We ran DFT-HSE06 on an N dangling bond bonded to three Ga in the SiO<sub>2</sub>/GaN(1-100) interfacial region (1.0 Å into the GaN from interface 1) (remark: one site in one model; shallow levels aren't counted) and found that its charge state with minimum formation energy at the GaN VBM is 0.00 e and its charge state with the lowest formation energy for E<sub>F</sub> at the CBM of GaN is -1 e.